Q: What does r²SCAN give for Y6Mg3ZnGa2 (Cm)?
A: The density of states within about 0.4 eV of the Fermi level is 0.718 states/eV per atom, the shear modulus (Hill average) is 33.27 GPa, the Young's modulus (Hill average) is 83.15 GPa, the energy of mixing from Y3Zn2Ga and Y3Mg2Ga in the P-3m1 structure is -5.094 meV/atom, the Poisson's ratio (Hill average) is 0.250 and the longitudinal speed of sound in a polycrystal is 4.692 km/s.

Task: estimate the r2SCAN+D3(BJ)-ATM result for Mg5VO6 (C2/m).
Answer: largest spin moment on one atom 2.374 μB

Q: What does PBEsol+SOC give for a (10-10)-oriented iron diboride surface (P6_3/mmc) (4.8 Å thick film)?
A: The density of states within about 0.2 eV of the Fermi level is 0.433 states/eV per atom, the largest spin moment on one atom is 0.886 μB and the largest orbital moment on one atom, in size is 0.048 μB.

Task: estimate the HSE06 result for a neutral iodine vacancy defect (VI) (next to 6 Sr) in SrCaNI (P-6m2) (32-atom host supercell, chemical potentials taken from the elemental phases) (remark: doubtful: it includes the strain energy of another functional's geometry).
Answer: formation energy 3.4 eV

Task: estimate the HSE06 result for Al8NP7 (P-4m2).
Answer: theoretical widest gap near the Fermi level 1.597 eV and theoretical gap between filled and empty levels 1.597 eV

Q: What does r²SCAN give for a lead dopant on an antimony site (PbSb) in Zr6PtSb2 (P31m) (substituted fraction x = 1/12)?
A: The density of states within about 0.4 eV of the Fermi level is 0.678 states/eV per atom.

Q: What does HISS give for ordered Hg0.125Zn0.875S0.875Te0.125 (Pm)?
A: The theoretical widest gap near the Fermi level is 1.838 eV and the theoretical gap between filled and empty levels is 1.838 eV.

Q: What does PBEsol give for a (100)-oriented AgBiSTe surface (P4/nmm) (9.4 Å thick film)?
A: The ionization energy is 5.1 eV.